| crystal | method | specific interfacial energy [J/m^2] |
|---|---|---|
| AlN (0001) with a CrSi overlayer | r²SCAN | 2.10 |
| Yb3Ge5 on H-terminated diamond(001) | r²SCAN | 1.06 |
| ScIn3 on 3C-SiC(001) | r²SCAN | 1.58 |
| ScSi on H-terminated diamond(001) | r²SCAN | 1.62 |
| AlGaAs2 (001) with an Yb3Ge5 overlayer | r²SCAN | 0.01 |
| AlGaAs2 (110) with an Er3Si5 overlayer | r²SCAN | 0.00 |
| YIr on InGaAs2(110) | r²SCAN | -0.37 |
| 3C-SiC (001) with a MoN overlayer | r²SCAN | -0.87 |
| AlGaN2 (0001) with a RhSi overlayer | r²SCAN | 1.27 |
| Nb2AlC on InGaP2(001) | r²SCAN | 0.05 |
| Si (001) with a Co2Si overlayer, with segregated Ga | r²SCAN | 0.65 |
| 6H-SiC (0001) with a Ni overlayer | r²SCAN | 0.94 |
| SiGe (001) with an Yb3Ge5 overlayer | r²SCAN | 0.69 |
| AlN (0001) with a Fe3Ga overlayer | r²SCAN | 2.38 |
| GaP (001) with a Ba overlayer | r²SCAN | -1.33 |
| c-BN (110) with a SrSi overlayer | r²SCAN | 3.04 |
| Gd on AlN(0001) | r²SCAN | -0.36 |
| Dy on AlN(000-1) | r²SCAN | 0.08 |
| EuSi2 on GaSb(110) | r²SCAN | 0.08 |
| AlSb (001) with an Yb overlayer | r²SCAN | -1.75 |
| MnCoSi on 3C-SiC(001) | r²SCAN | 2.69 |
| ZnSe (001) with a EuSi2 overlayer | r²SCAN | -0.63 |
| ZnO (10-10) with a Ni2In overlayer | r²SCAN | 0.92 |
| VN on AlGaN2(10-10) | r²SCAN | 1.99 |
| Tl on InAlP2(110) | r²SCAN | 0.70 |
| Ge (111) with a PtBi2 overlayer | r²SCAN | 0.61 |
| β-Ga2O3 (-201) with a Co2Si overlayer | r²SCAN | 1.46 |
| InGaP2 (110) with a TaN overlayer | r²SCAN | 0.93 |
| AlGaN2 (000-1) with a MoAl5 overlayer | r²SCAN | 0.29 |
| AlGaSb2 (001) with a PtTe2 overlayer | r²SCAN | 0.32 |
| 4H-SiC (0001) with a CuS overlayer | r²SCAN | 0.43 |
| ScSi on F-terminated diamond(110) | r²SCAN | -5.33 |